Calculated properties

rhombohedral indium gallium zinc oxide (ZnInGaO<sub>4</sub>) (R3m, No. 160), Zn-site Pt, ordered model, charge +2, 2 unpaired electrons by r²SCAN + T-matrix (remark: not checked against measurements; the defect's scattering is probably a little low; a weak resonance can come from the cell's size; leaves out scattering by the defect's spin or reorientation; the real, disordered material conducts heat much less well) => resonant frequency of phonon–defect scattering 1.2 THz
zinc-blende gallium arsenide, As-site Bi, neutral by r²SCAN + T-matrix (remark: not checked against measurements) => resonant frequency of phonon–defect scattering 1.6 THz
3C-silicon carbide, C-site Zr, neutral, Zr relaxed off the site, like an interstitial beside a vacancy by PBEsol (partly with r²SCAN force constants) + T-matrix (remark: not checked against measurements; from a small supercell, whose images affect the defect strongly) => resonant frequency of phonon–defect scattering 2.8 THz
2H-aluminum nitride, Al-site Mn, charge -1, 5 unpaired electrons by PBEsol (partly with r²SCAN force constants) + T-matrix (remark: not checked against measurements; the defect's scattering is probably a little low; a weak resonance can come from the cell's size; leaves out scattering by the defect's spin or reorientation) => resonant frequency of phonon–defect scattering 4.7 THz